Computed values

Q: What does r2SCAN+D3(BJ) give for AuCuSn₂ (P312, trigonal)?
A: The density of states within about 0.4 eV of the Fermi energy is 0.326 states/eV per atom.

Q: What does DFT-PBEsol give for HfTiN2 (P4/mmm) (under +2% of biaxial strain in the (001) plane)?
A: The cell length a is 3.158 Å and the cell length c is 4.328 Å.